{"formula": "ZnTi2N MAX phase", "xc": "LDA", "DOS within ~0.4 eV of EF [states/eV per atom]": 0.561}